{"compound": "MgAl2Te4", "space_group": "Aem2, orthorhombic", "method": "r2SCAN+rVV10", "ρ_calc [g/cm3]": 4.34, "decomposition energy (negative if stable) [meV/atom]": 14, "crystal binding energy relative to isolated atoms [eV/atom]": 3.43}